[PBE0-D3(BJ)] gaseous LaPhCl2: R(La-C), central atom-ligand = 2.398 Å, R(La-Cl), central atom-ligand = 2.592 Å, q_IAO of the central La = 1.15 e, q(La) of the central atom from Bader analysis = 2.03 e
[ωB97X-D3(BJ)] gaseous LaMe⁻, doublet, anion of: methyllanthanum: R_La–C = 2.501 Å